Formula; Symmetry; Theory; Remark; Result
Ca2RhPtP2; Pmc2_1, orthorhombic; r2SCAN meta-GGA; -; "states at Fermi level with spin-orbit coupling 0.56 per eV per atom; cohesive energy with spin-orbit coupling 4.74 eV/atom"
Sc4SnC2Sb; P-6m2; r2SCAN meta-GGA; -; "reflectance (450 nm) 44 %; reflectance (550 nm) 52 %; reflectance (633 nm) 54 %; reflectance (650 nm) 53 %"
Ba2SnBiAs; P21/m; r²SCAN+rVV10; -; "interband ε2 (3 eV) 13; interband ε2 (5 eV) 7.0"
K2Ga2As2O; C2/m, monoclinic; r2SCAN meta-GGA; -; formation energy -1.01 eV/atom
HfNbTe4; P-3m1, trigonal; r²SCAN+rVV10; -; bulk modulus 30 GPa
VRh5Ir6; Immm, orthorhombic; r2SCAN meta-GGA; -; "electrons per atom (filled shells, V 3d) 3.8; band centre from the Fermi level (filled shells, V 3d) -2.49 eV; electrons per atom (filled shells, Rh 4d) 8.2; band centre from the Fermi level (filled shells, Rh 4d) -3.32 eV; electrons per atom (filled shells, Ir 5d) 7.8; band centre from the Fermi level (filled shells, Ir 5d) -3.65 eV"
Sm6US12; R-3, rhombohedral; HSE06 hybrid DFT; 4f levels left out; "theoretical least direct gap 2.06 eV; theoretical band gap with spin-orbit coupling 1.87 eV; theoretical least direct gap with spin-orbit coupling 1.89 eV"
AgAl2OCl5; Pbca, orthorhombic; HSE06 hybrid DFT; -; theoretical band gap 4.98 eV